Sc2CaSrAs2O2 (Pm)
functional: HSE06 hybrid DFT
calculated smallest direct gap: 0.728 eV